amorphous HfO2 with 6.7 OH per nm², reaction PCl3 → PCl2* + Cl*, 1.19 nm² cell, gas at 10 Pa by transition-state theory on optB88-vdW//r2SCAN+rVV10 (remark: r2SCAN+rVV10 missed its lab check on sticking probabilities; an unconfirmed saddle; one patch of a glass that a learned potential made; other bonds change too; with estimated vibrations) -> Arrhenius Ea of the reaction from the adsorbed state at 250 °C 0.35 eV, decadic logarithm of the rate coefficient in s⁻¹ for reaction out of the adsorbed state at 250 °C 7.5, log10 of the rate constant of the reverse reaction in s⁻¹ at 250 °C -1.6, log10 of forward reaction events per site per second at 250 °C, disregarding the reverse reaction 2.9
bare W(110), reaction HfCl4 → HfCl3* + Cl* at a full inhibitor layer of ethanol (bound by EtOH → C2H5O* + ½ H2; 6.7 per nm²), 1.48 nm² cell, gas at 10 Pa by transition-state theory on rev-vdW-DF2//r2SCAN+rVV10 (remark: not checked against measurements; from a constrained structure, not a true saddle; includes a rearrangement of the surface; the inhibitors move aside, over an unknown barrier; the top may be a constrained point on the way into the layer; with estimated vibrations) -> Arrhenius Ea of the reaction from the adsorbed state at 250 °C 1.34 eV, decadic logarithm of the rate coefficient in s⁻¹ for reaction out of the adsorbed state at 250 °C -0.7, decadic logarithm of the reaction probability per incident molecule at 250 °C -14.7
amorphous SiO2 with 4.1 OH/nm², reaction O-H* + Ru(PhEt)(Et-chd) → O-Ru(PhEt)(Et-chd·H)* (Ru(PhEt)(Et-chd) = (1-ethyl-1,4-cyclohexadiene)(ethylbenzene)ruthenium) at a full inhibitor layer of trimethoxy(propyl)silane (bound by Si(nPr)(OMe)3 + H* → SiC5H13O2* + CH4O; 2.8 per nm²), less one molecule per cell,, 10 Pa gas pressure, 1.45 nm² cell by transition-state theory on HSE06-D3(BJ)//r2SCAN+rVV10 (remark: not checked against measurements; from a constrained structure, not a true saddle; one patch of a glass that a learned potential made; the slab has a lower form; with estimated vibrations) -> Arrhenius Ea of the reaction from the adsorbed state at 250 °C 2.49 eV, decadic logarithm of the rate coefficient in s⁻¹ for reaction out of the adsorbed state at 250 °C -11.0, log10 of the rate constant of the reverse reaction in s⁻¹ at 250 °C 2.4, log10 of forward reaction events per site per second at 250 °C, disregarding the reverse reaction -17.2
amorphous Si3N4 film surface with NH2 and NH site densities of 4.3 and 4.3 nm⁻², respectively, reaction C6H4N3* + H2O → benzotriazole + OH* at a full inhibitor layer of benzotriazole (bound by benzotriazole + NH2* → C6H4N3* + NH3; 3.4 per nm²), 10 Pa gas pressure, 1.16 nm² cell by transition-state theory on HSE06-D3(BJ)//r2SCAN+rVV10 (remark: r2SCAN+rVV10 missed its lab check on layers' densities and losses; its edge-sharing tetrahedra may be unusually reactive; one patch of a glass that a learned potential made; the saddle covers only part of the step; the slab has a lower form; the top comes before the co-reactant splits) -> Arrhenius Ea of the reaction from the adsorbed state at 250 °C 1.81 eV, decadic logarithm of the rate coefficient in s⁻¹ for reaction out of the adsorbed state at 250 °C -6.2, log10 of the rate constant of the reverse reaction in s⁻¹ at 250 °C -6.6, decadic logarithm of the reaction probability per incident molecule at 250 °C -17.6
bare Mo(110), reaction Ru(EtCp)2 → C14H17Ru* + H* (by C-H scission; Ru(EtCp)2 = bis(ethylcyclopentadienyl)ruthenium) at a full inhibitor layer of ethanol (bound by EtOH → C2H5O* + ½ H2; 5.9 per nm²), less one molecule per cell,, 1.54 nm² cell, gas at 10 Pa by transition-state theory on optB88-vdW//r2SCAN+rVV10 (remark: not checked against measurements; the reference layer relaxed to a lower form; with estimated vibrations) -> Arrhenius Ea of the reaction from the adsorbed state at 250 °C 0.93 eV, decadic logarithm of the rate coefficient in s⁻¹ for reaction out of the adsorbed state at 250 °C 3.9, log10 of the rate constant of the reverse reaction in s⁻¹ at 250 °C 1.7, decadic logarithm of the reaction probability per incident molecule at 250 °C -7.6
bare Ru(0001), reaction Hf(NMe2)4 → C8H23HfN4* + H* (by C-H scission; Hf(NMe2)4 = tetrakis(dimethylamido)hafnium) at a full inhibitor layer of 1,2,4-triazole (bound by triazole → C2H3N3*; 3.8 per nm²), 1.57 nm² cell, gas at 10 Pa by transition-state theory on rev-vdW-DF2//r2SCAN+rVV10 (remark: not checked against measurements; with estimated vibrations) -> Arrhenius Ea of the reaction from the adsorbed state at 250 °C 0.42 eV, decadic logarithm of the rate coefficient in s⁻¹ for reaction out of the adsorbed state at 250 °C 4.6, log10 of the rate constant of the reverse reaction in s⁻¹ at 250 °C 11.1, decadic logarithm of the reaction probability per incident molecule at 250 °C -8.3
bare a-Al2O3, reaction SiMe3(NMe2) → SiC4H12N* + CH3* (SiMe3(NMe2) = (dimethylamino)trimethylsilane), 10 Pa gas pressure, 1.11 nm² cell by transition-state theory on r2SCAN+rVV10 (remark: this method missed its lab check on sticking probabilities; one patch of a glass that a learned potential made; with estimated vibrations) -> Arrhenius Ea of the reaction from the adsorbed state at 250 °C 0.94 eV, lg(A/s⁻¹) for the forward reaction of the adsorbed reactant, T = 250 °C 12.1, decadic logarithm of the rate coefficient in s⁻¹ for reaction out of the adsorbed state at 250 °C 3.0, log10 of the rate constant of the reverse reaction in s⁻¹ at 250 °C -4.3, decadic logarithm of the reaction probability per incident molecule at 250 °C 0.0